First-principles data

crystal  symmetry  method  result
Zr4GeC2Bi  P-6m2  r²SCAN  field gradient Vzz (Ge) -21.1 ×10²¹ V/m²; field gradient's asymmetry (Ge) 0.00; quadrupole coupling size (Ge) 100 MHz; highest NQR line (Ge) 16.7 MHz; field gradient Vzz (C) 0.15 ×10²¹ V/m²; field gradient's asymmetry (C) 0.00
MnZrBr6  P-31c  r2SCAN+U+rVV10  formation energy -1.47 eV per atom